Calculated properties

| Crystal | Case | Method | Remark | Thermodynamic threshold (T = 0 K) [eV] |
|---|---|---|---|---|
| the gas-phase dissociative ionization e⁻ + W(CO)(NO) → W(NO)⁺ + CO + 2 e⁻ | - | r2SCAN-D4//ωB97X-D3(BJ) | not checked against measurements; a ground state's spin is unsure | 10.11 |
| gas-phase dissociative electron attachment e⁻ + Ge(OH)(OtBu) → Ge(OH)⁻ + OtBu | - | r2SCAN-D4//ωB97X-D3(BJ) | not checked against measurements | 3.14 |
| the gas-phase dissociative ionization e⁻ + RhCp(C4H6) → RhCp⁺ + 1,3-C4H6 + 2 e⁻ | ligand: butadiene | B2GP-PLYP-D3(BJ)//ωB97X-D3(BJ) | not checked against measurements | 10.18 |
| electron-impact ion-pair formation from gas-phase WCl5 giving WCl4⁺ and Cl⁻ | - | PBE0-D3(BJ)//ωB97X-D3(BJ) | not checked against measurements | 7.36 |